First-principles data

1. ReGa3 in P42/mnm: r2SCAN calculated density 8.92 g/cc, cohesive energy Ec 4.11 eV atom⁻¹, N(EF) 0.526 per eV per atom
2. LiThSi in P-62m: r2SCAN calculated density 6.80 g/cc, decomposition energy ΔEd (compound minus competing phases) 53 meV per atom, cohesive energy Ec 4.54 eV atom⁻¹, N(EF) 0.58 per eV per atom